Compound; Space group; System; Theory; N(E) within ~0.2 eV of EF [states/eV per atom]
CuHfIrSc; F-43m; (110) slab, film thickness 11.4 Å; vdW-DF3-opt2; 0.736